Computed values

theta-Al2Cu, (100) slab, d_slab = 12.1 Å
functional: PET-OMAD-S (machine-learned potential)
E_surf: 1.47 J m-2

NaSrAs (P-62m), (10-10) slab, d_slab = 6.7 Å
functional: WC
IP: 2.30 eV

Pt3Se4Te2 (P3m1)
functional: DFT-LDA
DOS near E_F (about ±0.2 eV): 0.340 states/eV per atom

Sr2ZrTiO6 (I4/m), (100) slab, d_slab = 11.2 Å
functional: DFT (PBEsol)
electron affinity: 3.13 eV